monoclinic MgCu2GeTe3Se [#8] | r2SCAN (remark: without LO-TO splitting) | maximum zone-center phonon frequency (no LO-TO splitting): 274 cm⁻¹
P3O4Br [P4/mmm] | PBEsol+D3 (remark: without LO-TO splitting) | maximum zone-center phonon frequency (no LO-TO splitting): 592 cm⁻¹